| compound | space group | functional | computed E_g [eV] |
|---|---|---|---|
| Ba₅Cr₅O₁₄ | P3̄m1 | HSE06 | 0.30 |
| Ag2Zn7 | Cmcm | r2SCAN | 0.00 |
| LiAlSnS4 | Imma | HSE06 | 1.79 |
| Cu2BeGeSe4 | I-4 | HSE06 | 1.52 |